Calculated properties

[LAK on r2SCAN geometries] amorphous InGaZnO4 (cooled at 270 K/ps), O atom (bonded to 1 In, 1 Ga and 1 Zn; 2.98 Å from the defect) at an O vacancy (charge +2; the missing O was bonded to 2 In and 1 Ga; nearest metals Ga at 1.9 Å, In at 2.4 Å, In at 2.6 Å, Ga at 3.5 Å and Ga at 3.5 Å) (remark: such values missed their lab check; a learned potential made the glass): ¹⁷O quadrupolar coupling constant C_Q = 5.17 MHz